Relaxed structures from a DFT study of the C vacancy at the Si core of the Frank partial of vacancy type in SiC (P63mc)

They can include metastable forms and reference structures, such as a clean host or a free molecule. Learned potentials proposed many of the starting structures, and made any amorphous part.

The defect in the perfect supercell (C383Si384, charge -1, net moment 1 μB), relaxed in r2SCAN:
767
Lattice="15.992 -20.1532 0 15.992 20.1532 0 0 0 12.3107" pbc="T T T"
Si 17.757 -17.629 0.005
C 17.767 -15.73 0.001
C 21.323 -13.226 -0.001
C 8.884 -10.702 0
Si 10.66 -10.077 -0.001
Si 21.323 -10.078 -0.001
C 10.661 -8.188 0
C 21.324 -8.188 -0.001
Si 7.108 -7.56 0.003
Si 12.438 -7.558 0
Si 17.77 -7.557 -0.001
Si 23.101 -7.558 -0.001
C 7.11 -5.666 0.004
C 12.439 -5.663 0.001
C 17.77 -5.662 -0.001
Si 5.331 -5.043 0.009
Si 10.661 -5.04 0.002
Si 15.992 -5.039 0
C 5.334 -3.155 0.011
C 10.662 -3.151 0.003
C 15.992 -3.151 0
Si 3.55 -2.528 0.024
Si 8.883 -2.521 0.005
Si 14.215 -2.52 0.001
C 3.531 -0.635 0.041
C 8.885 -0.626 0.005
C 14.215 -0.625 0.002
Si 5.312 -0.005 0.026
Si 10.659 -0.002 0.003
Si 15.992 -0.002 0
C 5.328 1.885 0.006
C 10.661 1.886 0.002
C 15.992 1.887 0
Si 7.102 2.515 0.004
Si 12.436 2.517 0.001
Si 17.769 2.517 -0.001
C 7.107 4.412 0.002
C 12.438 4.412 0.001
C 17.768 4.412 -0.001
Si 5.329 5.036 0.002
Si 10.66 5.036 0.001
Si 15.992 5.036 0
C 10.661 6.924 0.001
C 15.992 6.924 0.001
C 21.323 6.924 -0.001
Si 8.884 7.556 0
Si 14.215 7.556 0.001
Si 19.546 7.555 0
C 14.215 9.449 0.001
C 19.546 9.448 0.002
C 8.885 9.451 0
Si 10.662 10.075 0
Si 15.992 10.075 0.002
Si 21.323 10.073 0.001
C 10.662 11.963 0
C 15.993 11.96 0.004
C 21.325 11.958 0.002
Si 12.44 12.595 0.001
Si 17.769 12.595 0.006
C 12.438 14.487 0
C 17.77 14.486 0.011
Si 15.995 15.125 0.019
C 15.992 17.009 0.026
Si 14.216 17.644 0.004
Si 31.862 0.089 0.177
Si 15.101 -17.605 1.527
C 15.094 -15.712 1.532
Si 13.323 -15.107 1.532
Si 18.658 -15.114 1.539
C 13.322 -13.218 1.534
C 18.659 -13.222 1.537
Si 11.548 -12.593 1.535
Si 16.88 -12.594 1.535
C 11.548 -10.698 1.537
C 16.881 -10.698 1.536
C 22.212 -10.701 1.538
Si 7.996 -10.079 1.539
Si 13.326 -10.077 1.537
Si 18.658 -10.077 1.537
C 7.997 -8.192 1.541
C 13.327 -8.187 1.538
C 18.658 -8.188 1.538
C 23.989 -8.189 1.538
Si 9.773 -7.559 1.54
Si 15.104 -7.558 1.538
Si 20.435 -7.558 1.538
Si 25.767 -7.558 1.539
C 9.775 -5.665 1.541
C 15.104 -5.662 1.538
C 20.435 -5.663 1.537
C 25.766 -5.664 1.538
Si 7.997 -5.042 1.543
Si 13.327 -5.04 1.54
Si 18.658 -5.039 1.538
Si 23.991 -5.039 1.537
C 8 -3.154 1.545
C 13.327 -3.151 1.54
C 18.658 -3.151 1.538
C 23.988 -3.151 1.536
C 29.317 -3.158 1.536
Si 6.221 -2.523 1.549
Si 11.549 -2.52 1.542
Si 16.881 -2.52 1.539
Si 22.213 -2.52 1.536
Si 27.545 -2.519 1.536
C 6.226 -0.629 1.55
C 11.55 -0.626 1.542
C 16.88 -0.625 1.539
C 22.209 -0.626 1.536
C 27.52 -0.624 1.532
Si 7.996 -0.003 1.545
Si 13.325 -0.002 1.541
Si 18.657 -0.002 1.538
Si 23.988 -0.002 1.534
Si 29.301 -0.008 1.527
C 2.667 1.893 1.54
C 7.996 1.886 1.543
C 13.326 1.887 1.54
C 18.657 1.886 1.538
C 23.987 1.887 1.534
C 29.315 1.892 1.526
Si 4.436 2.514 1.541
Si 9.771 2.517 1.541
Si 15.103 2.518 1.539
Si 20.435 2.517 1.536
Si 25.766 2.517 1.532
C 4.445 4.416 1.54
C 9.773 4.412 1.54
C 15.103 4.412 1.539
C 20.434 4.412 1.537
C 25.764 4.414 1.533
Si 7.994 5.035 1.54
Si 13.326 5.036 1.54
Si 18.657 5.036 1.538
Si 23.989 5.036 1.535
C 7.996 6.925 1.539
C 13.326 6.924 1.54
C 18.657 6.923 1.539
C 23.988 6.925 1.537
Si 6.218 7.556 1.539
Si 11.549 7.556 1.54
Si 16.88 7.555 1.54
Si 22.211 7.555 1.538
C 11.549 9.449 1.539
C 16.881 9.448 1.541
C 22.211 9.449 1.54
Si 7.996 10.075 1.539
Si 13.327 10.074 1.54
Si 18.658 10.073 1.541
C 13.326 11.96 1.54
C 18.66 11.958 1.543
Si 15.104 12.593 1.542
Si 20.439 12.588 1.543
C 15.102 14.481 1.546
C 20.445 14.472 1.547
Si 13.329 15.114 1.54
C 2.7 -3.191 1.56
Si 2.637 -0.033 1.627
Si 18.665 15.1 1.551
Si 16.921 17.646 1.593
Si 0.065 -0.013 2.708
C 16.002 -18.251 3.037
C 30.227 -0.639 3.028
Si 17.764 -17.632 3.068
C 17.771 -15.73 3.075
Si 15.992 -15.113 3.072
C 10.661 -13.227 3.074
C 15.993 -13.221 3.074
C 21.323 -13.226 3.078
Si 14.216 -12.595 3.073
Si 19.546 -12.596 3.076
C 8.884 -10.703 3.078
C 14.215 -10.699 3.075
C 19.547 -10.699 3.076
Si 10.661 -10.078 3.077
Si 15.992 -10.077 3.076
Si 21.323 -10.078 3.077
C 10.662 -8.189 3.079
C 15.992 -8.187 3.077
C 21.324 -8.188 3.077
Si 7.109 -7.561 3.081
Si 12.438 -7.558 3.078
Si 17.77 -7.558 3.077
Si 23.101 -7.558 3.077
C 7.114 -5.669 3.083
C 12.439 -5.663 3.079
C 17.769 -5.662 3.077
C 23.1 -5.663 3.076
Si 5.335 -5.047 3.084
Si 10.662 -5.04 3.08
Si 15.992 -5.039 3.077
Si 21.324 -5.039 3.076
Si 26.657 -5.039 3.077
C 5.346 -3.161 3.09
C 10.663 -3.152 3.082
C 15.992 -3.151 3.078
C 21.323 -3.151 3.076
C 26.654 -3.153 3.075
Si 3.57 -2.532 3.092
Si 8.885 -2.521 3.084
Si 14.215 -2.52 3.079
Si 19.547 -2.52 3.076
Si 24.88 -2.52 3.075
C 3.605 -0.642 3.117
C 8.887 -0.626 3.085
C 14.215 -0.625 3.079
C 19.545 -0.626 3.076
C 24.873 -0.625 3.075
Si 5.347 -0.004 3.092
Si 10.66 -0.002 3.082
Si 15.991 -0.002 3.078
Si 21.323 -0.002 3.075
Si 26.653 -0.003 3.071
C 5.334 1.887 3.082
C 10.661 1.887 3.081
C 15.991 1.886 3.078
C 21.322 1.887 3.075
C 26.652 1.888 3.07
Si 7.106 2.518 3.081
Si 12.437 2.518 3.079
Si 17.768 2.517 3.077
Si 23.101 2.517 3.073
Si 28.434 2.517 3.064
C 7.109 4.413 3.08
C 12.438 4.412 3.079
C 17.768 4.412 3.077
C 23.099 4.412 3.074
C 28.428 4.415 3.07
Si 5.33 5.036 3.078
Si 10.66 5.036 3.079
Si 15.992 5.036 3.078
Si 21.323 5.035 3.076
Si 26.654 5.036 3.072
C 10.661 6.924 3.079
C 15.992 6.923 3.079
C 21.323 6.924 3.077
Si 8.884 7.556 3.078
Si 14.215 7.555 3.079
Si 19.546 7.555 3.078
Si 24.877 7.556 3.076
C 14.215 9.448 3.079
C 19.546 9.448 3.08
C 8.884 9.451 3.078
Si 10.662 10.075 3.078
Si 15.992 10.073 3.08
Si 21.323 10.072 3.08
C 10.662 11.962 3.078
C 15.992 11.958 3.082
C 21.326 11.957 3.083
Si 12.44 12.594 3.079
Si 17.77 12.589 3.084
C 12.439 14.486 3.079
C 17.772 14.475 3.087
Si 15.994 15.101 3.086
C 15.988 16.963 3.101
Si 14.229 17.632 3.068
C 0.892 -0.629 4.509
Si 15.121 -17.654 4.582
C 15.105 -15.744 4.606
Si 13.331 -15.121 4.607
Si 18.656 -15.116 4.613
C 13.328 -13.227 4.611
C 18.658 -13.224 4.615
Si 11.551 -12.598 4.613
Si 16.881 -12.595 4.613
C 11.55 -10.702 4.615
C 16.881 -10.699 4.614
C 22.212 -10.701 4.616
Si 7.996 -10.079 4.618
Si 13.327 -10.078 4.615
Si 18.658 -10.077 4.615
C 7.997 -8.192 4.62
C 13.327 -8.188 4.616
C 18.658 -8.188 4.615
C 23.989 -8.19 4.616
Si 9.773 -7.559 4.618
Si 15.104 -7.558 4.616
Si 20.435 -7.558 4.615
Si 25.767 -7.558 4.617
C 9.775 -5.665 4.62
C 15.104 -5.662 4.616
C 20.435 -5.663 4.615
C 25.766 -5.664 4.616
Si 7.997 -5.041 4.621
Si 13.327 -5.04 4.617
Si 18.658 -5.04 4.615
Si 23.991 -5.039 4.615
C 2.67 -3.161 4.624
C 8.001 -3.153 4.625
C 13.327 -3.151 4.618
C 18.657 -3.151 4.615
C 23.989 -3.151 4.614
C 29.323 -3.155 4.612
Si 6.223 -2.522 4.627
Si 11.549 -2.52 4.62
Si 16.881 -2.52 4.616
Si 22.213 -2.52 4.614
Si 27.551 -2.519 4.61
C 6.233 -0.627 4.634
C 11.55 -0.625 4.621
C 16.88 -0.625 4.617
C 22.21 -0.626 4.614
C 27.557 -0.625 4.6
Si 2.657 -0.012 4.607
Si 8 -0.003 4.627
Si 13.325 -0.002 4.619
Si 18.657 -0.002 4.615
Si 23.989 -0.002 4.612
Si 29.356 -0.009 4.577
C 2.666 1.886 4.61
C 7.997 1.887 4.621
C 13.326 1.887 4.618
C 18.657 1.886 4.615
C 23.988 1.887 4.611
C 29.328 1.883 4.596
Si 4.438 2.515 4.617
Si 9.771 2.518 4.62
Si 15.102 2.518 4.617
Si 20.434 2.517 4.614
Si 25.768 2.517 4.608
C 4.443 4.413 4.617
C 9.773 4.413 4.619
C 15.103 4.412 4.617
C 20.433 4.412 4.614
C 25.764 4.413 4.61
Si 7.995 5.036 4.618
Si 13.326 5.036 4.618
Si 18.657 5.036 4.616
Si 23.989 5.035 4.612
C 7.996 6.925 4.617
C 13.326 6.924 4.618
C 18.657 6.923 4.617
C 23.988 6.924 4.615
Si 6.218 7.556 4.617
Si 11.549 7.556 4.618
Si 16.88 7.555 4.618
Si 22.212 7.555 4.617
C 11.549 9.449 4.617
C 16.881 9.448 4.619
C 22.212 9.448 4.619
Si 7.997 10.075 4.617
Si 13.326 10.074 4.618
Si 18.658 10.073 4.62
C 13.326 11.959 4.619
C 18.659 11.958 4.622
Si 15.104 12.591 4.623
Si 20.435 12.592 4.621
C 15.103 14.477 4.628
C 20.438 14.484 4.623
Si 13.332 15.113 4.617
Si 18.658 15.111 4.622
Si 16.883 17.643 4.602
C 15.997 -18.271 6.134
Si 17.771 -17.641 6.147
Si 15.992 -15.122 6.145
C 24.882 -0.625 6.148
C 30.215 -0.626 6.133
Si 0.011 -0.008 6.093
Si 26.666 -0.003 6.141
C 26.658 1.887 6.144
Si 23.1 2.518 6.15
Si 28.44 2.512 6.137
C 28.432 4.411 6.145
Si 26.656 5.034 6.148
Si 14.223 17.634 6.147
C 17.77 -15.741 6.152
C 10.662 -13.228 6.151
C 15.993 -13.228 6.15
C 21.323 -13.227 6.155
Si 14.217 -12.598 6.15
Si 19.545 -12.597 6.154
C 8.885 -10.703 6.156
C 14.216 -10.701 6.153
C 19.547 -10.7 6.154
Si 10.662 -10.079 6.155
Si 15.993 -10.077 6.153
Si 21.323 -10.078 6.155
C 10.662 -8.19 6.156
C 15.992 -8.188 6.154
C 21.323 -8.189 6.154
Si 7.107 -7.559 6.158
Si 12.438 -7.558 6.155
Si 17.769 -7.558 6.154
Si 23.101 -7.558 6.154
C 7.108 -5.665 6.16
C 12.439 -5.663 6.157
C 17.769 -5.663 6.154
C 23.1 -5.664 6.154
Si 5.329 -5.039 6.161
Si 10.661 -5.04 6.158
Si 15.992 -5.039 6.155
Si 21.324 -5.04 6.154
Si 26.657 -5.038 6.154
C 5.33 -3.152 6.164
C 10.663 -3.151 6.16
C 15.992 -3.151 6.155
C 21.323 -3.151 6.153
C 26.656 -3.15 6.15
Si 3.548 -2.519 6.163
Si 8.884 -2.52 6.163
Si 14.215 -2.52 6.157
Si 19.547 -2.52 6.154
Si 24.881 -2.52 6.151
C 3.546 -0.625 6.167
C 8.887 -0.626 6.167
C 14.215 -0.625 6.158
C 19.545 -0.626 6.154
Si 5.322 -0.004 6.164
Si 10.66 -0.002 6.162
Si 15.991 -0.002 6.156
Si 21.322 -0.002 6.152
C 5.328 1.887 6.159
C 10.661 1.887 6.159
C 15.991 1.886 6.156
C 21.322 1.887 6.152
Si 7.103 2.516 6.159
Si 12.437 2.518 6.157
Si 17.768 2.517 6.154
C 7.107 4.412 6.157
C 12.438 4.412 6.157
C 17.768 4.412 6.155
C 23.098 4.412 6.151
Si 5.328 5.035 6.156
Si 10.66 5.036 6.157
Si 15.991 5.036 6.156
Si 21.323 5.036 6.153
C 10.661 6.924 6.157
C 15.992 6.924 6.157
C 21.322 6.924 6.155
Si 8.884 7.556 6.156
Si 14.215 7.556 6.157
Si 19.546 7.555 6.156
Si 24.878 7.555 6.153
C 14.215 9.449 6.157
C 19.546 9.449 6.158
C 8.885 9.451 6.156
Si 10.662 10.075 6.156
Si 15.993 10.074 6.159
Si 21.323 10.074 6.158
C 10.662 11.963 6.156
C 15.993 11.96 6.161
C 21.324 11.961 6.16
Si 12.44 12.596 6.157
Si 17.77 12.595 6.16
C 12.44 14.489 6.157
C 17.771 14.487 6.163
Si 15.995 15.119 6.159
C 16 17.008 6.159
Si 15.11 -17.644 7.677
C 15.105 -15.743 7.684
Si 13.329 -15.12 7.684
Si 18.655 -15.119 7.693
C 13.328 -13.228 7.689
C 18.657 -13.227 7.692
Si 11.551 -12.598 7.69
Si 16.881 -12.596 7.689
C 11.55 -10.702 7.693
C 16.881 -10.699 7.691
C 22.212 -10.702 7.694
Si 7.996 -10.078 7.695
Si 13.327 -10.078 7.692
Si 18.658 -10.078 7.692
C 7.996 -8.19 7.697
C 13.327 -8.188 7.693
C 18.658 -8.188 7.693
C 23.989 -8.189 7.694
Si 9.772 -7.558 7.695
Si 15.104 -7.558 7.693
Si 20.435 -7.558 7.693
Si 25.767 -7.557 7.694
C 9.773 -5.663 7.697
C 15.104 -5.662 7.694
C 20.435 -5.663 7.693
C 25.766 -5.664 7.693
Si 7.994 -5.039 7.699
Si 13.327 -5.039 7.695
Si 18.658 -5.04 7.693
Si 23.99 -5.039 7.692
C 2.665 -3.15 7.706
C 7.994 -3.151 7.701
C 13.327 -3.151 7.696
C 18.658 -3.151 7.693
C 23.989 -3.151 7.69
C 29.323 -3.148 7.692
Si 6.212 -2.52 7.704
Si 11.549 -2.52 7.698
Si 16.881 -2.52 7.694
Si 22.213 -2.52 7.691
Si 27.548 -2.518 7.689
C 0.88 -0.619 7.698
C 6.21 -0.625 7.708
C 11.55 -0.625 7.7
C 16.88 -0.625 7.694
C 22.21 -0.625 7.689
C 27.547 -0.624 7.683
Si 2.656 -0.002 7.707
Si 7.988 -0.003 7.703
Si 13.326 -0.002 7.697
Si 18.657 -0.002 7.693
Si 23.989 -0.002 7.685
Si 29.331 -0.002 7.676
C 2.662 1.889 7.696
C 7.993 1.886 7.699
C 13.326 1.887 7.696
C 18.657 1.886 7.693
C 23.988 1.887 7.686
C 29.321 1.887 7.68
Si 4.437 2.516 7.697
Si 9.769 2.517 7.697
Si 15.102 2.518 7.695
Si 20.434 2.517 7.691
Si 25.768 2.517 7.683
C 4.441 4.413 7.695
C 9.772 4.412 7.696
C 15.103 4.412 7.695
C 20.433 4.412 7.692
C 25.764 4.413 7.686
Si 7.993 5.035 7.696
Si 13.326 5.036 7.695
Si 18.657 5.036 7.694
Si 23.989 5.036 7.689
C 7.996 6.925 7.695
C 13.326 6.924 7.696
C 18.657 6.924 7.695
C 23.988 6.925 7.692
Si 6.218 7.556 7.694
Si 11.55 7.556 7.695
Si 16.88 7.556 7.696
Si 22.212 7.556 7.693
C 16.881 9.449 7.697
C 22.212 9.45 7.696
C 11.551 9.451 7.695
Si 7.997 10.075 7.694
Si 13.328 10.077 7.696
Si 18.657 10.075 7.697
C 13.329 11.964 7.696
C 18.658 11.963 7.699
Si 15.107 12.6 7.699
Si 20.434 12.596 7.698
C 15.108 14.495 7.702
C 20.434 14.489 7.701
Si 13.331 15.118 7.695
Si 18.656 15.117 7.702
Si 16.879 17.64 7.704
C 15.989 -18.261 9.227
Si 17.765 -17.636 9.237
C 17.767 -15.738 9.233
Si 15.989 -15.112 9.223
C 10.66 -13.226 9.229
C 15.993 -13.221 9.226
C 21.322 -13.228 9.233
Si 14.215 -12.595 9.228
Si 19.545 -12.597 9.231
C 8.884 -10.702 9.233
C 14.215 -10.699 9.23
C 19.546 -10.7 9.231
Si 10.661 -10.078 9.232
Si 15.993 -10.077 9.23
Si 21.323 -10.078 9.232
C 10.662 -8.188 9.233
C 15.992 -8.188 9.232
C 21.323 -8.189 9.232
Si 7.106 -7.558 9.236
Si 12.438 -7.558 9.232
Si 17.769 -7.558 9.232
Si 23.101 -7.558 9.232
C 7.106 -5.663 9.238
C 12.438 -5.663 9.234
C 17.769 -5.662 9.232
C 23.1 -5.663 9.231
Si 5.327 -5.038 9.241
Si 10.66 -5.039 9.235
Si 15.992 -5.039 9.233
Si 21.324 -5.039 9.231
Si 26.657 -5.038 9.231
C 5.325 -3.15 9.244
C 10.661 -3.151 9.236
C 15.992 -3.151 9.233
C 21.323 -3.151 9.23
C 26.654 -3.151 9.228
Si 8.881 -2.52 9.239
Si 14.215 -2.52 9.235
Si 19.547 -2.52 9.231
Si 24.879 -2.519 9.228
C 8.88 -0.626 9.241
C 14.215 -0.625 9.235
C 19.545 -0.625 9.231
C 24.871 -0.625 9.223
C 30.202 -0.622 9.226
Si 10.657 -0.002 9.238
Si 15.992 -0.002 9.233
Si 21.323 -0.002 9.229
Si 26.649 -0.001 9.218
C 5.325 1.887 9.24
C 10.659 1.886 9.236
C 15.992 1.887 9.233
C 21.322 1.887 9.229
C 26.651 1.889 9.221
Si 7.101 2.515 9.238
Si 12.436 2.517 9.235
Si 17.769 2.518 9.232
Si 23.101 2.517 9.227
Si 28.43 2.52 9.219
C 7.106 4.412 9.235
C 12.437 4.412 9.234
C 17.768 4.412 9.232
C 23.099 4.412 9.228
C 28.427 4.416 9.222
Si 5.327 5.035 9.235
Si 10.659 5.036 9.235
Si 15.992 5.036 9.233
Si 21.323 5.036 9.23
Si 26.653 5.037 9.225
C 10.661 6.925 9.234
C 15.992 6.924 9.234
C 21.322 6.924 9.232
Si 8.884 7.556 9.234
Si 14.215 7.557 9.234
Si 19.546 7.556 9.233
Si 24.877 7.556 9.23
C 19.546 9.45 9.235
C 8.885 9.451 9.233
C 14.216 9.45 9.235
Si 10.662 10.076 9.233
Si 15.993 10.077 9.236
Si 21.323 10.075 9.235
C 10.663 11.964 9.233
C 15.993 11.964 9.238
C 21.323 11.963 9.237
Si 12.441 12.597 9.234
Si 17.769 12.598 9.239
C 12.44 14.49 9.233
C 17.77 14.491 9.242
Si 15.995 15.126 9.246
Si 14.218 17.638 9.236
Si 3.542 -2.517 9.252
C 3.531 -0.622 9.263
Si 5.313 -0.003 9.25
Si 31.976 0.004 9.276
C 15.997 17.017 9.252
Si 15.095 -17.612 10.752
C 15.094 -15.717 10.754
Si 13.322 -15.108 10.761
Si 18.654 -15.116 10.773
C 13.323 -13.219 10.766
C 18.657 -13.224 10.77
Si 11.548 -12.594 10.768
Si 16.88 -12.594 10.767
C 11.548 -10.699 10.77
C 16.881 -10.698 10.769
C 22.212 -10.701 10.771
Si 7.996 -10.078 10.772
Si 13.326 -10.077 10.77
Si 18.658 -10.077 10.77
C 7.997 -8.19 10.773
C 13.327 -8.187 10.771
C 18.658 -8.188 10.771
C 23.989 -8.189 10.771
Si 9.772 -7.558 10.773
Si 15.104 -7.557 10.771
Si 20.435 -7.558 10.771
Si 25.767 -7.557 10.771
C 9.773 -5.663 10.774
C 15.104 -5.662 10.771
C 20.435 -5.663 10.77
C 25.766 -5.663 10.77
Si 7.995 -5.039 10.776
Si 13.327 -5.039 10.772
Si 18.659 -5.039 10.771
Si 23.99 -5.039 10.77
C 7.995 -3.151 10.778
C 13.327 -3.151 10.773
C 18.658 -3.151 10.771
C 23.988 -3.151 10.768
C 29.319 -3.152 10.772
C 2.66 -3.149 10.791
Si 6.213 -2.521 10.783
Si 11.549 -2.52 10.775
Si 16.881 -2.52 10.772
Si 22.213 -2.52 10.769
Si 27.544 -2.517 10.767
C 6.207 -0.626 10.788
C 11.549 -0.626 10.775
C 16.881 -0.625 10.772
C 22.209 -0.625 10.767
C 27.522 -0.622 10.755
Si 2.637 0 10.822
Si 7.986 -0.003 10.781
Si 13.325 -0.002 10.774
Si 18.658 -0.002 10.77
Si 23.987 -0.002 10.764
Si 29.299 0.003 10.753
C 2.658 1.891 10.781
C 7.993 1.886 10.776
C 13.326 1.886 10.773
C 18.657 1.886 10.77
C 23.987 1.887 10.765
C 29.311 1.896 10.756
Si 4.434 2.516 10.779
Si 9.769 2.517 10.775
Si 15.102 2.518 10.772
Si 20.435 2.517 10.769
Si 25.766 2.518 10.763
C 4.44 4.414 10.774
C 9.772 4.412 10.773
C 15.103 4.412 10.772
C 20.434 4.412 10.77
C 25.764 4.414 10.764
Si 7.993 5.035 10.774
Si 13.326 5.036 10.773
Si 18.657 5.036 10.771
Si 23.989 5.036 10.767
C 7.996 6.925 10.772
C 13.326 6.924 10.773
C 18.657 6.924 10.772
C 23.987 6.925 10.769
Si 6.218 7.556 10.772
Si 11.549 7.556 10.773
Si 16.88 7.556 10.773
Si 22.211 7.555 10.771
C 16.881 9.449 10.774
C 22.212 9.449 10.772
C 11.55 9.45 10.772
Si 7.996 10.075 10.771
Si 13.328 10.076 10.773
Si 18.657 10.075 10.774
C 13.328 11.963 10.773
C 18.658 11.962 10.776
Si 15.106 12.6 10.777
Si 20.433 12.595 10.777
C 15.106 14.492 10.781
C 20.433 14.489 10.78
Si 13.33 15.117 10.774
Si 18.653 15.118 10.784
Si 16.872 17.655 10.818
C 0.858 -0.605 10.891
C 15.966 -18.189 12.281
Si 15.987 -15.111 12.302
C 10.659 -13.225 12.307
C 15.991 -13.219 12.305
Si 14.214 -12.593 12.306
Si 19.545 -12.595 12.309
C 14.215 -10.697 12.308
C 19.546 -10.699 12.309
Si 15.992 -10.076 12.308
C 15.992 -8.187 12.309
C 23.101 -5.663 12.309
Si 21.325 -5.039 12.309
Si 26.656 -5.038 12.309
C 21.323 -3.151 12.308
C 26.653 -3.151 12.307
Si 19.547 -2.52 12.309
Si 24.878 -2.519 12.307
C 19.545 -0.626 12.309
C 24.869 -0.625 12.304
C 30.133 -0.625 12.282
Si 21.323 -0.002 12.308
Si 26.647 -0.001 12.301
C 21.322 1.886 12.307
C 26.65 1.889 12.301
Si 23.101 2.517 12.305
Si 28.43 2.521 12.3
C 23.099 4.412 12.306
C 28.428 4.419 12.302
Si 21.323 5.035 12.308
Si 26.653 5.037 12.304
Si 24.876 7.556 12.308
